Calculated properties

Q: What does r²SCAN+SOC give for free carriers (electrons) in Sr$_2$NCl (R-3m)?
A: The thermopower at 900 K for a doping level of 1e+18 cm⁻³ is -671 μV/K, the thermopower at 900 K for a doping level of 1e+19 cm⁻³ is -473 μV/K, the thermopower at 900 K for a doping level of 1e+20 cm⁻³ is -279 μV/K and the thermopower at 900 K for a doping level of 1e+21 cm⁻³ is -113 μV/K.

Q: What does HSE06+SOC give for free holes in MgAl$_2$SiN$_4$ (I-42m)?
A: The thermopower at 900 K for a doping level of 1e+18 cm⁻³ is 870 μV/K, the thermopower at 900 K for a doping level of 1e+19 cm⁻³ is 672 μV/K, the thermopower at 900 K for a doping level of 1e+20 cm⁻³ is 474 μV/K and the thermopower at 900 K for a doping level of 1e+21 cm⁻³ is 276 μV/K.

Q: What does r²SCAN+SOC give for free carriers (electrons) in hexagonal ZnTe (P6$_3$mc)?
A: The thermopower at 900 K for a doping level of 1e+18 cm⁻³ is -535 μV/K, the thermopower at 900 K for a doping level of 1e+19 cm⁻³ is -352 μV/K, the thermopower at 900 K for a doping level of 1e+20 cm⁻³ is -223 μV/K and the thermopower at 900 K for a doping level of 1e+21 cm⁻³ is -132 μV/K.

Q: What does r²SCAN+SOC give for free carriers (electrons) in intermetallic Sr$_2$CaBi$_2$ (P-3m1) (remark: The undoped crystal's own electrons and holes change the coefficient by 10 μV/K or more up to 10¹⁸ per cm³ at 600 K and up to 10¹⁹ at 900 K, and the second set's often at heavier doping and lower temperature too. Those values hang on the gap, and on giving electrons and holes the same relaxation time. r2SCAN usually makes a gap too narrow. HSE06 gives these bands a gap of 0.32 eV)?
A: The thermopower at 900 K for a doping level of 1e+18 cm⁻³ is -138 μV/K, the thermopower at 900 K for a doping level of 1e+19 cm⁻³ is -303 μV/K, the thermopower at 900 K for a doping level of 1e+20 cm⁻³ is -191 μV/K and the thermopower at 900 K for a doping level of 1e+21 cm⁻³ is -80 μV/K.

Task: estimate the HSE06+SOC result for free holes in normal spinel Li$_2$ZnCl$_4$.
Answer: thermopower at 900 K for a doping level of 1e+18 cm⁻³ 836 μV/K, thermopower at 900 K for a doping level of 1e+19 cm⁻³ 638 μV/K, thermopower at 900 K for a doping level of 1e+20 cm⁻³ 440 μV/K and thermopower at 900 K for a doping level of 1e+21 cm⁻³ 244 μV/K

Q: What does r²SCAN+SOC give for free carriers (electrons) in silver scandium sulfide AgScS$_2$ (P-3m1) (remark: The undoped crystal's own electrons and holes change the coefficient by 10 μV/K or more up to 10¹⁸ per cm³ at 900 K, and the second set's often at heavier doping and lower temperature too. Those values hang on the gap, and on giving electrons and holes the same relaxation time. r2SCAN usually makes a gap too narrow. HSE06 gives these bands a gap of 1.91 eV)?
A: The thermopower at 900 K for a doping level of 1e+18 cm⁻³ is -682 μV/K, the thermopower at 900 K for a doping level of 1e+19 cm⁻³ is -501 μV/K, the thermopower at 900 K for a doping level of 1e+20 cm⁻³ is -307 μV/K and the thermopower at 900 K for a doping level of 1e+21 cm⁻³ is -143 μV/K.

Task: estimate the HSE06+SOC result for free carriers (electrons) in strontium bismuth gallium oxide Sr$_2$BiGaO$_6$ (I4/m).
Answer: thermopower at 900 K for a doping level of 1e+18 cm⁻³ -485 μV/K, thermopower at 900 K for a doping level of 1e+19 cm⁻³ -290 μV/K and thermopower at 900 K for a doping level of 1e+20 cm⁻³ -120 μV/K

Q: What does r²SCAN+SOC give for free carriers (electrons) in copper chromium sulfide Cu$_2$CrS$_4$ (I-42m) (remark: The undoped crystal's own electrons and holes change the coefficient by 10 μV/K or more up to 10²⁰ per cm³ at 600 K and up to 10²⁰ at 900 K, and the second set's often at heavier doping and lower temperature too. Those values, of which some even have their sign reversed, hang on the gap, and on giving electrons and holes the same relaxation time. r2SCAN usually makes a gap too narrow. HSE06 gives these bands a gap of 1.15 eV)?
A: The thermopower at 900 K for a doping level of 1e+18 cm⁻³ is 186 μV/K, the thermopower at 900 K for a doping level of 1e+19 cm⁻³ is 167 μV/K, the thermopower at 900 K for a doping level of 1e+20 cm⁻³ is -70 μV/K and the thermopower at 900 K for a doping level of 1e+21 cm⁻³ is -225 μV/K.

Task: estimate the r²SCAN+SOC result for free carriers (electrons) in K$_2$Na(NH$_2$)$_3$ (P4$_2$/m).
Answer: thermopower at 900 K for a doping level of 1e+18 cm⁻³ -546 μV/K, thermopower at 900 K for a doping level of 1e+19 cm⁻³ -349 μV/K and thermopower at 900 K for a doping level of 1e+20 cm⁻³ -166 μV/K

Task: estimate the r²SCAN+SOC result for electrons in LaInTeO6 (P-31c).
Answer: thermopower at 900 K for a doping level of 1e+18 cm⁻³ -552 μV/K, thermopower at 900 K for a doping level of 1e+19 cm⁻³ -355 μV/K, thermopower at 900 K for a doping level of 1e+20 cm⁻³ -172 μV/K and thermopower at 900 K for a doping level of 1e+21 cm⁻³ -40 μV/K

Q: What does r²SCAN+SOC give for free carriers (electrons) in indium tin sulfide In$_2$SnS (I-42d) (remark: The undoped crystal's own electrons and holes change the coefficient by 10 μV/K or more up to 10¹⁸ per cm³ at 300 K, up to 10¹⁸ at 600 K and up to 10¹⁹ at 900 K, and the second set's often at heavier doping and lower temperature too. Those values hang on the gap, and on giving electrons and holes the same relaxation time. r2SCAN can close a real gap. HSE06 gives these bands a gap of 0.25 eV)?
A: The thermopower at 900 K for a doping level of 1e+18 cm⁻³ is -70 μV/K and the thermopower at 900 K for a doping level of 1e+19 cm⁻³ is -79 μV/K.

Task: estimate the r²SCAN+SOC result for free holes in Ag$_3$SbSe$_2$S$_2$ (C2) (remark: The undoped crystal's own electrons and holes change the coefficient by 10 μV/K or more up to 10¹⁸ per cm³ at 600 K and up to 10¹⁹ at 900 K, and the second set's often at heavier doping and lower temperature too. Those values, of which some even have their sign reversed, hang on the gap, and on giving electrons and holes the same relaxation time. r2SCAN usually makes a gap too narrow. HSE06 gives these bands a gap of 1.07 eV).
Answer: thermopower at 900 K for a doping level of 1e+18 cm⁻³ -99 μV/K, thermopower at 900 K for a doping level of 1e+19 cm⁻³ 405 μV/K, thermopower at 900 K for a doping level of 1e+20 cm⁻³ 322 μV/K and thermopower at 900 K for a doping level of 1e+21 cm⁻³ 162 μV/K

Task: estimate the HSE06+SOC result for free carriers (electrons) in potassium scandium oxide KScO$_2$ (R-3m).
Answer: thermopower at 900 K for a doping level of 1e+18 cm⁻³ -707 μV/K, thermopower at 900 K for a doping level of 1e+19 cm⁻³ -509 μV/K, thermopower at 900 K for a doping level of 1e+20 cm⁻³ -313 μV/K and thermopower at 900 K for a doping level of 1e+21 cm⁻³ -136 μV/K

Task: estimate the HSE06+SOC result for holes in TlIO4 (I41/a).
Answer: thermopower at 900 K for a doping level of 1e+18 cm⁻³ 825 μV/K, thermopower at 900 K for a doping level of 1e+19 cm⁻³ 626 μV/K, thermopower at 900 K for a doping level of 1e+20 cm⁻³ 427 μV/K and thermopower at 900 K for a doping level of 1e+21 cm⁻³ 226 μV/K

Q: What does r²SCAN+SOC give for free carriers (electrons) in C$_4$H$_5$LiO$_2$ (C2/c) (remark: The electrons are so heavy that they may hop rather than move in bands, which the calculation assumes)?
A: The thermopower at 900 K for a doping level of 1e+18 cm⁻³ is -795 μV/K, the thermopower at 900 K for a doping level of 1e+19 cm⁻³ is -597 μV/K, the thermopower at 900 K for a doping level of 1e+20 cm⁻³ is -398 μV/K and the thermopower at 900 K for a doping level of 1e+21 cm⁻³ is -194 μV/K.

Q: What does r²SCAN+SOC give for free holes in cesium sodium selenide CsNaSe (P4/nmm)?
A: The thermopower at 900 K for a doping level of 1e+18 cm⁻³ is 743 μV/K, the thermopower at 900 K for a doping level of 1e+19 cm⁻³ is 545 μV/K, the thermopower at 900 K for a doping level of 1e+20 cm⁻³ is 351 μV/K and the thermopower at 900 K for a doping level of 1e+21 cm⁻³ is 188 μV/K.